Calculated properties

vdW-DF3-opt2 gives Ir4O19PW4 (space group Cm) a density of states within about 0.4 eV of the Fermi level of 0.295 states/eV per atom.